Computed values

Task: estimate the GFN1-xTB (tight binding) result for GeSi<sub>5</sub>N<sub>8</sub> (space group No. 6) ((010) plane strained biaxially by +2.4%).
Answer: mean atomic volume 12.0 Å^3/atom

Q: What does HSE06 hybrid DFT give for CaZnO2 (space group P3m1) (-1.5% biaxial strain in the (11-20) plane)?
A: The calculated minimum direct band gap is 3.322 eV.